Formula; Functional; Atomization energy per atom [eV atom⁻¹]
D022 Pd3Ta; r²SCAN; 5.55